DFT-PBE run on ordered Hf₀.₂₅Ti₀.₇₅O₂ (Cm), -0.75% isotropic strain within the (001) plane finished: lattice parameter along the a axis = 12.55 Å, unit cell dimension b = 3.830 Å, c-axis length = 8.867 Å, calculated density = 4.869 g/cc, mean NN distance = 1.860 Å, shortest Ti–X distance (X in the first shell) = 1.747 Å
DFT (LDA) run on InAl4GaN6 (P3m1) finished: lattice parameter along the a axis = 3.164 Å, c-axis length = 15.46 Å, calculated density = 4.664 g/cc, mean NN distance = 1.902 Å, shortest In–X distance (X in the first shell) = 2.048 Å, longest In–X distance (X = first-shell neighbor) = 2.167 Å
DFT-PBE run on Ba2LaTaO6 (R-3), +3% biaxial strain in the (0001) plane finished: lattice parameter along the a axis = 6.372 Å, c-axis length = 14.53 Å, calculated density = 6.733 g/cc, mean NN distance = 2.231 Å, shortest Ta–X distance (X in the first shell) = 2.034 Å, longest Ta–X distance (X = first-shell neighbor) = 2.034 Å
DFT-PBE run on Cd₂Fe₄Dy (I4/mcm) finished: lattice parameter along the a axis = 7.447 Å, c-axis length = 8.893 Å
DFT-PBEsol run on IrCo₂ (I4/mmm), P = 5 GPa finished: lattice parameter along the a axis = 2.589 Å, c-axis length = 10.33 Å, calculated density = 14.86 g/cc, mean NN distance = 2.476 Å, shortest Ir–X distance (X in the first shell) = 2.552 Å, longest Ir–X distance (X = first-shell neighbor) = 2.589 Å
DFT-PBE run on NiSi2 (Fm-3m), at 4 GPa finished: lattice parameter along the a axis = 5.397 Å, calculated density = 4.853 g/cc, mean NN distance = 2.337 Å, shortest Si–X distance (X in the first shell) = 2.337 Å, longest Si–X distance (X = first-shell neighbor) = 2.337 Å, volume strain ε_V = -2.594 %; vs experiment: NiSi2 (Fm-3m) at ambient pressure: a = 5.407 Å (bulk), density = 4.83 g/cm³
DFT-PBE run on orthorhombic lanthanum dititanate (Cmc2₁), -0.75% isotropic strain within the (001) plane finished: lattice parameter along the a axis = 3.873 Å, unit cell dimension b = 25.64 Å, c-axis length = 5.733 Å, calculated density = 5.663 g/cc, mean NN distance = 1.975 Å, shortest La–X distance (X in the first shell) = 2.400 Å; vs experiment: unstrained La2Ti2O7 (monoclinic layered perovskite, P21): density = 5.78 g/cm³ (theoretical density from unit cell)
DFT-PBE run on Ti6BiSb (P-6m2) finished: lattice parameter along the a axis = 5.930 Å, c-axis length = 4.794 Å, calculated density = 7.029 g/cc, mean NN distance = 2.883 Å